Simulation summary

conversion of adsorbed CH₃CH₂OH to adsorbed CH₃CHOH plus adsorbed hydrogen on Rh(111) covered beforehand by 1.3 hfac per nm², 1.57 nm² cell, hfac: hexafluoroacetylacetonate / rev-vdW-DF2 (remark: this method missed its lab check on clean surfaces' barriers; the clean surface's cell may differ in width) / difference in gas-referenced transition-state energy between the covered and clean surfaces (covered − clean) -0.34 eV
reaction CH₃CH₂OH* → CH₃CH₂O* + H* on Ru(0001) precovered with 1.3 DMPD per nm², 1.59 nm² cell, dmpd: 2,4-dimethylpentadienyl / RPBE//rev-vdW-DF2 (remark: the clean surface's cell may differ in width) / difference in gas-referenced transition-state energy between the covered and clean surfaces (covered − clean) 0.04 eV
reaction Ir(EtCp)(chd)* + O* → Ir(cyclo[CH2CHCHCHCHCH])(EtCp)* + OH* on Ir(211) precovered with 7.7 O per nm², 1.82 nm² cell, chd: 1,3-cyclohexadiene / optB88-vdW//rev-vdW-DF2 (remark: the same calculation in rev-vdW-DF2 missed its lab check on clean surfaces' barriers; the clean surface's cell may differ in width; it binds differently on the clean surface) / difference in gas-referenced transition-state energy between the covered and clean surfaces (covered − clean) 3.25 eV
CH₃CH₂OH* → CH₃CHOH* + H* over Mo(110) carrying 1.1 PhMe/nm², surface cell area 1.75 nm² / optB88-vdW//rev-vdW-DF2 (remark: the same calculation in rev-vdW-DF2 missed its lab check on clean surfaces' barriers; the clean surface's cell may differ in width) / difference in gas-referenced transition-state energy between the covered and clean surfaces (covered − clean) 0.09 eV